Simulation summary

Formula  System  Functional  Remark  Result
alpha-GaN  As$_\text{N}$-P$_\text{N}$ pair, charge +2, atom: Ga with 2 N at 1.85 Å, 1 P at 2.26 Å, 1 As at 2.33 Å and 1 Ga at 2.70 Å, 2.3 Å from the defect  r2SCAN meta-GGA  -  net Bader charge on Ga in the ground state 1.28 e; change in Ga Bader charge relative to the perfect crystal -0.33 e
bare W(110) versus amorphous Si3N4 with 4.3 NH2 and 4.3 NH per nm²  initial uptake of HfCl4 after the inhibitor trichloro(propyl)silane (100 Pa; a layer with a one-molecule gap in each cell wherever it stays), precursor at 10 Pa  transition-state theory on optB88-vdW//r2SCAN+rVV10 (no better than guessing on published processes)  r2SCAN+rVV10 missed its lab check on sticking probabilities; first steps on ideal surfaces, not a film's selectivity; one patch of a glass that a learned potential made; the slab has a lower form; this approach missed its lab check on selectivity; uptake on W(110) is rough  log10 of the relative uptake rate on W(110) versus Si$_{3}$N$_{4}$ at 150 °C 17.0; log10 of the relative uptake rate on W(110) versus Si$_{3}$N$_{4}$ at 250 °C 14.8
Al(111) slab with a single O-for-Al substitution at 4.7 Å depth  O does not stay on-site when relaxed  RPBE on rescaled rev-vdW-DF2 geometries  the same calculation in rev-vdW-DF2 missed its lab check on pure metals  incorporation energy of O in place of Al (vs. gaseous H$_{2}$O less H$_{2}$ for O, crystalline Al for the removed atom) -0.14 eV
the aqueous conversion of [Co(CH2N5)(H2O)5]²⁺ (octahedral, quintet, ligand bound by 1 ring N) to [Co(CH3N5)(OH)(H2O)4]²⁺ (octahedral, singlet, ligand bound by 1 ring N, protonated at ring N)  balanced by liquid water; ligand, in any protonation state: 5-aminotetrazolate  LC-ωPBE-D3(BJ)/SMD//B3LYP-D4 with no outer waters  not checked against measurements; a ligand is largely a radical, so the oxidation state is only formal  Gibbs energy change under standard-state conditions at 25 °C 23.8 kJ/mol